When polar orthorhombic (Pca21) ZrO2 with Sb on 12.5% of the cation sites and compensating vacancies on 3.12% of the O sites (stress-free, one quasi-random Zr28Sb4O62 cell, single domain, axis 1 the long one and 3 along the polarization as counted from fluorite) is calculated with r2SCAN+rVV10 (remark: not checked against measurements; uncertain, as one strain is very soft; functionals disagree widely), the piezoelectric coefficient d33 is -6.6 pm/V. We ran CCSD(T)//ωB97X-D3(BJ) on the gas-phase dissociative electron attachment e⁻ + GeH2Ph → GeHPh + H⁻ (remark: not checked against measurements) and found that its thermochemical threshold at 0 K is 1.57 eV. When (benzene)(1,3-cyclohexadiene)ruthenium adsorbed on bare α-MoO3(010) (coverage 0.77 per nm², intact) is calculated with RPBE-D3//r2SCAN+rVV10 (remark: not checked against measurements; the gap nearly closes, so it's sensitive to the cell and method), the adsorption energy E_ads (negative = exothermic) is -1.07 eV. When the rupture of the Si–N linkage upon OH⁻ attack on Si(NH2)2F–NH2 (a molecular model of silicon nitride) in aqueous media (3 further explicit waters, etchant at 1 mol/L, associative path) is calculated with DLPNO-CCSD(T)/CBS//B3LYP-D4 plus ωB97M-V/SMD solvation (remark: this method missed its lab check; the change with temperature is unreliable; ωB97M-V's Si-N barriers are far below those from measured etch rates), the lg(k/s⁻¹) per bond from Eyring theory at 80 °C and c(etchant) = 1 mol/L is 1.2. When an isolated neutral V–Ba atom pair (lowest electronic state found, spin-unrestricted) is calculated with scalar-relativistic r2SCAN, the net unpaired electron count at an internuclear distance of 0.3 Å is 1, the net unpaired electron count at an internuclear distance of 0.35 Å is 1, the net unpaired electron count at an internuclear distance of 0.4 Å is 5, the net unpaired electron count at an internuclear distance of 0.45 Å is 1, the net unpaired electron count at an internuclear distance of 0.5 Å is 1 and the net unpaired electron count at an internuclear distance of 0.6 Å is 1. When Lu3Ru2Ge3 (Cmcm) (r2SCAN structure, axes a < b < c) is calculated with r²SCAN, the ρ₀λ product along a (constant mean free path approximation) is 20.7 ×10⁻¹⁶ Ω m², the ρ₀λ product along b (constant mean free path approximation) is 41.1 ×10⁻¹⁶ Ω m², the c-axis ρ₀λ figure of merit in the constant-mean-free-path approximation is 55.1 ×10⁻¹⁶ Ω m² and the ρλ product (constant mean free path, from the direction-averaged conductivity) is 33.1 ×10⁻¹⁶ Ω m². When Ga_Si in 4H-carborundum (4H polytype, charge 0, spin 1/2, on the hexagonal site of Si, about C1 symmetry, nucleus: Si with 4 C at 1.85 to 1.89 Å, 1.85 Å from the atom with the most spin) is calculated with PBEsol on HSE06 geometries, the N↑ − N↓ in the atom's Voronoi cell is 0.003 electrons. We ran ωB97M-V/C-PCM//B3LYP-D4 on the aqueous oxidation of the Si-Si bond of SiH2(OH)-Si(SiH3)2GeH3 (a cluster model of SiGe) by H2O2 (3 further explicit waters, etchant at 1 mol/L, multistep oxidation) (remark: this method missed its lab check; in ωB97M-V/SMD it lies below a neighboring minimum, so is no barrier from that side) and found that its ΔG‡(TS1) vs. separated reactants (Si–O formation + H transfer, 25 °C) is 73.4 kJ/mol and its ΔG‡(TS2, H transfer) measured from the separated reactants at 25 °C is 80.2 kJ/mol. We ran r2SCAN on r2SCAN+rVV10 geometries on a C atom (in C2H6Al; bonded to 3 H and Al; one of 2 alike) of reacted AlMe3 (split into C2H6Al (on O) and CH3 (on Si)) on amorphous SiO2 surface at a coverage of 4.1 OH per nm² (coverage 0.69 per nm²) (remark: one small patch, and a learned potential made the glass; the surface is metastable, as it has a lower form; other products may be lower) and found that its ground-state partial charge on C from Bader analysis is -0.62 e, its QTAIM charge of C in the presence of the core hole, including the hole's charge is -1.35 e and its change in adsorbate Bader electron population from the ground state to the core-hole state (overestimates electron transfer) is 0.09. When La1 Nb2 O7 Rb2 (Cmcm) (r2SCAN structure, axes c < b < a) is calculated with PBEsol + Boltzmann transport with a constant mean free path (remark: the same calculation in r2SCAN missed its lab check; the mean Hall coefficient's sign depends on the scattering that is assumed; may not be converged; so anisotropic that a polycrystal's value can lie far from the mean; numerically unsure, as it hardly conducts in one direction), the initial slope dρ_H/dB of the ordinary Hall resistivity for B ∥ a at 295 K (negative if electron-like) is -11.3 ×10⁻¹⁰ m³/C, the ordinary R_H at 295 K (H ∥ b, low-field limit, negative if electron-like) is -6.96 ×10⁻¹⁰ m³/C, the ordinary Hall coefficient R_0 in the low-field limit (T = 295 K, H ∥ c, negative for electrons) is -7.35 ×10⁻¹⁰ m³/C and the direction-averaged ordinary low-field Hall coefficient R_H at 295 K (negative for electrons) is -8.55 ×10⁻¹⁰ m³/C. We ran HSE06-D3(BJ) on r2SCAN+rVV10 geometries on an AbA CaC AbA stacked MoSe2/MoSe2/WSe2 heterostructure with WSe2 on top (sites lettered from the bottom, anions in capitals, strained to a common lattice) (remark: not checked against measurements) and found that its electrostatic potential jump from the vacuum below to the vacuum above is 29.7 mV and its vertical electric polarisation P_2D (upwards taken as positive) is 0.263 pC/m. We ran r²SCAN on cleavage on the (110) plane of C (Fd-3m) (cut between atomic planes 1.26 Å apart) and found that its rigid-body separation energy E_sep at a crack opening of 0.15 Å is 0.631 J/m2, its rigid-body separation energy E_sep at a crack opening of 0.3 Å is 2.098 J/m2, its rigid-body separation energy E_sep at a crack opening of 0.45 Å is 3.947 J/m2, its rigid-body separation energy E_sep at a crack opening of 0.53 Å is 4.990 J/m2, its rigid-body separation energy E_sep at a crack opening of 0.6 Å is 5.904 J/m2 and its rigid-body separation energy E_sep at a crack opening of 0.8 Å is 8.418 J/m2.